First-principles data

cubic FeRu<sub>2</sub>Si in Fm-3m, cubic; DFT (LDA); avg. Fermi velocity v<sub>F</sub>: 2.798 10⁵ m/s; spin polarization ratio near the Fermi energy: 10.23 %; max. atomic spin moment m<sub>s</sub>: 2.534 μ_B [measured: ordered moment = 3.7 μB (Heusler, L21/B2, for Fe, 4.2 K)]
trigonal InCuAg in P3m1, trigonal; DFT-PBE (remark: doubtful); avg. Fermi velocity v<sub>F</sub>: 10.69 10⁵ m/s
orthorhombic Ag<sub>3</sub>Fe in Pmm2, orthorhombic; DFT-PBE (remark: doubtful); avg. Fermi velocity v<sub>F</sub>: 3.235 10⁵ m/s
HoAs in Fm-3m, +3% biaxial strain in the (110) plane, other dimensions held; revTPSS (remark: not the ground state); avg. Fermi velocity v<sub>F</sub>: 1.290 10⁵ m/s; max. atomic spin moment m<sub>s</sub>: 3.726 μ_B